1. monoclinic NaY(PO<sub>4</sub>)F in No. 12, Mg atom occupying a Na lattice site (Mg<sub>Na</sub>): HSE06 transition level ε(0/+) measured from the VBM 6.39 eV, transition level ε(0/+) measured down from the CBM 1.13 eV, transition level ε(-/0) measured from the VBM 6.63 eV, transition level ε(-/0) measured down from the CBM 0.89 eV